First-principles data

DFT-LDA run on tellurium-I finished: length of lattice vector a = 4.278 angstrom, c-axis lattice parameter = 5.927 angstrom, crystallographic density D_x = 6.765 g/cm3, mean nearest-neighbour distance = 2.899 angstrom, shortest interatomic distance = 2.899 angstrom; vs measured: a = 4.456, c = 5.927 Å (A8, 298 K), density 6.232 g/cm³ (rhombohedral)
r²SCAN run on orthorhombic Ni₂AlBi [#31] finished: near-Fermi-level density of states (DOS, window half-width ≈ 0.4 eV) = 0.473 states/eV per atom
WC run on monoclinic SnGe₅C₆ [#8] (remark: doubtful: it includes the strain energy of another functional's geometry) finished: formation energy = 0.47 eV per atom
EAM (force field) run on (11-20) trigonal NiCuAl₃ surface [#164], 6.1 Å film finished: surface formation energy = 1.10 J m⁻²